DFT results

r2SCAN+rVV10 run on orthorhombic NiFe2O4(100) [spinel (110)] with a cubic MgAl2O4(110) overlayer finished: interfacial work of separation = 3.97 J/m², minimum atom–atom distance between film and substrate = 1.92 Å, dipole-induced potential shift at the interface = -0.000797 eV
r2SCAN+rVV10 with HSE06 band edges run on face-centered cubic Au(111) contact on trigonal PtS2(0001) (remark: this method failed a lab check: a barrier's change between two metals on one substrate) finished: barrier height ΦBn = 0.460 eV, barrier height ΦBp = 0.740 eV
r2SCAN+rVV10 run on Fd-3m ZrMo2(110) on Im-3m W(110) finished: interfacial work of separation = 5.34 J/m², minimum atom–atom distance between film and substrate = 2.63 Å, ΔΦ (film relative to the substrate) = -1.09 eV
r2SCAN+rVV10 with HSE06 band edges run on ML PtTe2 on a Ru(10-10) electrode (remark: the sheet didn't stay whole; this method failed a lab check: a barrier's change between two contacts, against spectra) finished: barrier height ΦBn = 1.09 eV, barrier height ΦBp = -0.436 eV
r2SCAN+rVV10 with HSE06 band edges run on orthorhombic GdScO3(001) on a tetragonal SnO2(100) substrate (remark: 4f levels left out) finished: valence band offset of the film with respect to the substrate = -0.145 eV, conduction band offset of the film with respect to the substrate = 3.28 eV
r2SCAN+rVV10 run on full-Heusler Co2FeAl(100) with a cubic HoTl(100) overlayer finished: interfacial work of separation = 3.80 J/m², minimum atom–atom distance between film and substrate = 2.44 Å, ΔΦ (film relative to the substrate) = -0.768 eV
r2SCAN+rVV10 run on hexagonal SrIn2P2(0001) with an orthorhombic Mo2C(101) overlayer finished: minimum atom–atom distance between film and substrate = 2.47 Å, dipole-induced potential shift at the interface = -0.372 eV
r2SCAN+rVV10 run on cubic BAs(110) with a corundum-type Cr2O3(0001) overlayer finished: interfacial work of separation = 0.732 J/m², minimum atom–atom distance between film and substrate = 2.30 Å, dipole-induced potential shift at the interface = -1.22 eV
r2SCAN+rVV10 run on cubic Ge(110) with a cubic VFeSb(110) overlayer, lattice match 2 finished: interfacial work of separation = 2.58 J/m², minimum atom–atom distance between film and substrate = 2.34 Å, dipole-induced potential shift at the interface = -0.267 eV
r2SCAN+rVV10 run on fcc Cu(111) with a bct Pa(112) overlayer, lattice match 3 finished: interfacial work of separation = 3.19 J/m², minimum atom–atom distance between film and substrate = 2.60 Å, ΔΦ (film relative to the substrate) = -1.41 eV
r2SCAN+rVV10 run on orthorhombic InSbS3(001) with a face-centered cubic Ag(111) overlayer (remark: this method failed a lab check: work of separation) finished: interfacial work of separation = 0.594 J/m²
r2SCAN+rVV10 with HSE06 band edges run on half-Heusler ZrCoBi(110) on a tetragonal CuGaSe2(110) substrate finished: valence band offset of the film with respect to the substrate = 0.0642 eV, conduction band offset of the film with respect to the substrate = -0.00411 eV
r2SCAN+rVV10 run on interface between Ru(0001) and LiF(110) (remark: this method failed a lab check: a work of adhesion's change between two substrates) finished: interfacial work of separation = 0.610 J/m², interfacial work of adhesion (bounded above by 2γ of the metal) = 0.614 J/m², angle of contact = 144 degrees
r2SCAN+rVV10 run on tetragonal KInTe2(100) with a tetragonal TiAl(101) overlayer (remark: this method failed a lab check: work of separation) finished: interfacial work of separation = 1.25 J/m²
r2SCAN+rVV10 with HSE06 band edges run on cubic Ca(100) contact on sulvanite-type Cu3VSe4(100) (remark: this method failed a lab check: a barrier's change between two metals on one substrate) finished: barrier height ΦBn = 0.325 eV, barrier height ΦBp = 1.37 eV
a dielectric-dependent hybrid+SOC run on β-Al1.25In0.25Ga0.5O3/β-AlInxGa1−xO3 (x = 0.25) heterostructure on β-AlIn0.25Ga0.75O3(001) finished: conduction band offset of the second layer with respect to the first layer = -0.143 eV, calculated Eg(first layer) = 5.96 eV, calculated Eg(second layer) = 5.75 eV
r2SCAN+rVV10 run on tetragonal CsAuCl3(112) with a rhombohedral Ga7Te10(01-12) overlayer finished: interfacial work of separation = 0.642 J/m², minimum atom–atom distance between film and substrate = 2.22 Å, dipole-induced potential shift at the interface = -0.855 eV
r2SCAN run on CdZn7Se8 [F-43m] finished: B0 = 63 GPa
r2SCAN+rVV10 with HSE06 band edges run on face-centered cubic Pd(111) contact on rhombohedral LiRhO2(0001) (remark: this method failed a lab check: a barrier's change between two metals on one substrate) finished: barrier height ΦBn = 2.25 eV, barrier height ΦBp = 1.13 eV
a dielectric-dependent hybrid+SOC run on Sr0.5Pb0.5Sn0.75Ti0.25O3/PbSnxTi1−xO3 (x = 0.75) heterostructure on KNbO3(001) finished: valence band offset of the first layer with respect to the second layer = -0.0109 eV, calculated Eg(first layer) = 3.93 eV, calculated Eg(second layer) = 3.41 eV
r2SCAN+rVV10 run on hexagonal Nb3Se4(10-10) with a tetragonal Sn(110) overlayer finished: interfacial work of separation = 1.24 J/m², minimum atom–atom distance between film and substrate = 2.80 Å, ΔΦ (film relative to the substrate) = 0.868 eV
r2SCAN run on AgIr5La8 [I-4, tetragonal] finished: crystal density = 9.67 g/cm^3, formation energy with respect to competing phases = 9 meV/atom, cohesive energy = 5.69 eV atom⁻¹, DOS at the Fermi level = 0.27 per eV per atom
r2SCAN with HSE06 band edges run on Ru/AlAs(110) Schottky contact (remark: this method failed a lab check: a barrier's change between two contacts on one III–V crystal; this method failed a lab check: a barrier's change between two nitrides or other such compounds on Si or Ge) finished: barrier height ΦBn = 0.564 eV, barrier height ΦBp = 1.43 eV
r2SCAN+rVV10 run on Pm-3m TmMg(100) on P61 In2Se3(10-10) finished: minimum atom–atom distance between film and substrate = 2.64 Å, dipole-induced potential shift at the interface = -1.49 eV